Formula	Space group	Method	Result
rhombohedral Zr3Ni8Zn	R3m	DFT (r2SCAN)	electric field gradient V_zz at Zn -0.39 ×10²¹ V/m²; Zn quadrupolar asymmetry parameter η_Q 0.00; Zn NQCC (absolute value) 1.14 MHz; highest ν_NQR(Zn) 0.342 MHz
hexagonal Zr6CrSn2	P-62m	DFT (r2SCAN)	electric field gradient V_zz at Cr 6.38 ×10²¹ V/m²; Cr quadrupolar asymmetry parameter η_Q 0.00; Cr NQCC (absolute value) 23.1 MHz; highest ν_NQR(Cr) 11.6 MHz; electric field gradient V_zz at Sn 11.6 ×10²¹ V/m²; Sn quadrupolar asymmetry parameter η_Q 0.03
rhombohedral Sc2SnS	R-3m	DFT (r2SCAN)	electric field gradient V_zz at Sc -0.58 ×10²¹ V/m²; Sc quadrupolar asymmetry parameter η_Q 0.00; Sc NQCC (absolute value) 3.06 MHz; highest ν_NQR(Sc) 0.656 MHz; electric field gradient V_zz at Sn -29.4 ×10²¹ V/m²; Sn quadrupolar asymmetry parameter η_Q 0.00
YMg2Sn	P4/mmm	DFT (r2SCAN)	electric field gradient V_zz at Sn 16.4 ×10²¹ V/m²; Sn quadrupolar asymmetry parameter η_Q 0.00
orthorhombic LaNiRhIn	Pmma	DFT (r2SCAN)	electric field gradient V_zz at La -3.05 ×10²¹ V/m²; La quadrupolar asymmetry parameter η_Q 0.21; La NQCC (absolute value) 15.2 MHz; highest ν_NQR(La) 3.24 MHz; electric field gradient V_zz at Ni -3.67 ×10²¹ V/m²; Ni quadrupolar asymmetry parameter η_Q 0.18
HgIn4P4S	R3m	r2SCAN+rVV10	electric field gradient V_zz at S 2.91 ×10²¹ V/m²; S quadrupolar asymmetry parameter η_Q 0.00; S NQCC (absolute value) 4.88 MHz; highest ν_NQR(S) 2.44 MHz
monoclinic Na2Lu2B2TeO10	P2_1/c	DFT (r2SCAN)	electric field gradient V_zz at Na -1.04 ×10²¹ V/m²; Na quadrupolar asymmetry parameter η_Q 0.26; Na NQCC (absolute value) 2.62 MHz; highest ν_NQR(Na) 1.33 MHz; electric field gradient V_zz at Lu -9.68 ×10²¹ V/m²; Lu quadrupolar asymmetry parameter η_Q 0.47
tetragonal YCu4As2	P4_2/mnm	DFT (r2SCAN)	electric field gradient V_zz at As 9.41 ×10²¹ V/m²; As quadrupolar asymmetry parameter η_Q 0.96; As NQCC (absolute value) 70.8 MHz; highest ν_NQR(As) 40.5 MHz
SrCu2Zn5	Immm	DFT (r2SCAN)	electric field gradient V_zz at Sr 4.80 ×10²¹ V/m²; Sr quadrupolar asymmetry parameter η_Q 0.37; Sr NQCC (absolute value) 35.4 MHz; highest ν_NQR(Sr) 5.84 MHz; electric field gradient V_zz at Cu 0.58 ×10²¹ V/m²; Cu quadrupolar asymmetry parameter η_Q 0.48
rhombohedral Y2Zn2Te	R-3m	DFT (r2SCAN)	electric field gradient V_zz at Te 1.92 ×10²¹ V/m²; Te quadrupolar asymmetry parameter η_Q 0.00
tetragonal YNiCuSn2	I-4m2	DFT (r2SCAN)	electric field gradient V_zz at Y 0.63 ×10²¹ V/m²; Y quadrupolar asymmetry parameter η_Q 0.00; electric field gradient V_zz at Ni 0.31 ×10²¹ V/m²; Ni quadrupolar asymmetry parameter η_Q 0.00; Ni NQCC (absolute value) 1.20 MHz; highest ν_NQR(Ni) 0.598 MHz
monoclinic Rb3TbY2S6	C2/m	r2SCAN+rVV10	electric field gradient V_zz at Y 2.13 ×10²¹ V/m²; Y quadrupolar asymmetry parameter η_Q 0.00
monoclinic Tl2CoF6	C2/m	r2SCAN+U	electric field gradient V_zz at Tl -12.2 ×10²¹ V/m²; Tl quadrupolar asymmetry parameter η_Q 0.76; electric field gradient V_zz at Co 14.3 ×10²¹ V/m²; Co quadrupolar asymmetry parameter η_Q 0.04; Co NQCC (absolute value) 145 MHz; highest ν_NQR(Co) 31.1 MHz
rhombohedral Cu2NiSn3S8	R-3m	DFT (r2SCAN)	electric field gradient V_zz at Cu 0.50 ×10²¹ V/m²; Cu quadrupolar asymmetry parameter η_Q 0.24; Cu NQCC (absolute value) 2.65 MHz; highest ν_NQR(Cu) 1.34 MHz; electric field gradient V_zz at Ni -0.20 ×10²¹ V/m²; Ni quadrupolar asymmetry parameter η_Q 0.13
orthorhombic Ca2CoO4	Immm	r2SCAN+U	electric field gradient V_zz at Ca -1.99 ×10²¹ V/m²; Ca quadrupolar asymmetry parameter η_Q 0.15; Ca NQCC (absolute value) 1.96 MHz; highest ν_NQR(Ca) 0.420 MHz; electric field gradient V_zz at Co -11.8 ×10²¹ V/m²; Co quadrupolar asymmetry parameter η_Q 0.63
tetragonal ordered Hg0.75Cd0.25S	I-42m	r2SCAN+rVV10	electric field gradient V_zz at Cd 0.019 ×10²¹ V/m²; Cd quadrupolar asymmetry parameter η_Q 0.00; electric field gradient V_zz at S -2.52 ×10²¹ V/m²; S quadrupolar asymmetry parameter η_Q 0.01; S NQCC (absolute value) 4.23 MHz; highest ν_NQR(S) 2.12 MHz